DFT-PBEsol gives MnCo3Pt2Ni2 in C2/m (remark: doubtful) an enthalpy of mixing ΔH_mix from the Cmmm end members Co2PtNi and Mn2PtNi of -23.23 meV per atom.